r2SCAN+rVV10 predicts that RhSbTeO6 (space group P21/c) has an E_f of -1.2 eV/atom.

LAK predicts that CsRbK4P2 (space group R-3m) has a crystallographic density Dx of 2.82 g/cm³ and a decomposition energy (negative if stable) of 19 meV atom⁻¹.

r²SCAN predicts that the (001) surface plane of As4Ca3Cu2Fe2 (space group Pm, no. 6) has a γ_surf of 0.5 J/m2.

r2SCAN+rVV10 gives MgCN2 (magnesium carbodiimide) (space group Cmcm, no. 63) a magnetization M of 0.0 μB/atom.

r2SCAN+D4 gives S8VW (space group P1, no. 1) an E_f of -0.6 eV/atom.

r²SCAN gives WSi (space group Pnma) a crystallographic density Dx of 11.73 g/cm³, an E_coh of 6.44 eV/atom and a Fermi-level density of states of 0.229 per eV per atom.

r²SCAN predicts that Ga3LaO6 (space group P2_1/c, no. 14) has an E_f of -2.5 eV/atom.

r²SCAN gives AsFeGe2Ni2 (space group Pnma, no. 62) a crystallographic density Dx of 8.02 g/cm³, an E_coh of 4.27 eV/atom and a Fermi-level density of states of 0.376 per eV per atom.

r²SCAN predicts that Co4Ge6La (space group I-42m, no. 121) has a modulus of elasticity in shear of 66 GPa and a Young's modulus E of 170 GPa.

r²SCAN gives NiO5Sr3 (space group P4/mmm, no. 123) a compression modulus of 115 GPa.

r2SCAN+rVV10 gives Br8GeSb (space group P-1, no. 2) a calculated E_gap of 2.4 eV.

r²SCAN gives BRe6Rh (space group P-6m2, no. 187) a crystallographic density Dx of 18.87 g/cm³, a decomposition energy (negative if stable) of 95 meV atom⁻¹, an E_coh of 7.09 eV/atom and a Fermi-level density of states of 0.73 per eV per atom.